Simulation summary

1. acetylacetone (enol) adsorbed on Si(100)-(2×1), with one H on each dimer atom, coverage 0.85 per nm², intact: r²SCAN+rVV10 (remark: not checked against measurements; at best metastable, as a reacted form is lower in r2SCAN+rVV10) adsorption energy, defined as E(adsorbate/surface) − E(surface) − E(free adsorbate) -0.39 eV